Calculated properties

When the (112) facet of WCoP (Pnma) (spin-unpolarized) is calculated with r²SCAN+rVV10, the work function is 4.9 eV. We ran DFT-r2SCAN on the (20-23) facet of ErPt2Ga (P63/mmc) and found that its surface energy σ is 1.5 J/m2. When HgSnAs2 (P-4m2) (face: (0 0 1)) is calculated with r²SCAN+rVV10, the average surface energy γ_avg of the Wulff particle is 0.45 J/m2, the surface area fraction of the dominant form on the equilibrium crystal shape is 42 %, the flatness of the Wulff polyhedron is 1.59, the elongation of the equilibrium morphology is 1, the equilibrium morphology sphericity is 0.87 and the formation energy of a 5-nanometer particle is 0.094 eV atom⁻¹. We ran r²SCAN+rVV10 on CuCd2AlTe4 (I-4) and found that its incompressibility is 50 GPa. We ran DFT-HSE06 on Ga3AlP4 (I-42m) and found that its computed minimum vertical gap between the valence and conduction bands is 2.30 eV and its computed band gap in the presence of spin-orbit coupling is 2.25 eV. When the (11-20) facet of beta-nickel monosulfide (slab: large) is calculated with the study of adsorption in BEEF-vdW (on RPBE's structures), the BEEF-vdW ensemble spread of the H* binding energy is 0.11 eV, the BEEF-vdW ensemble spread of the S* binding energy is 0.20 eV and the BEEF-vdW error estimate for the adsorption energy of hydrogen relative to that of sulfur is 0.25 eV. We ran r²SCAN+rVV10 on Cr2Ge3O12 (C2/c) and found that its incompressibility is 101 GPa. We ran DFT-r2SCAN on the (210) facet of Zr4MoGe3 (I4/mcm) and found that its work function is 3.8 eV.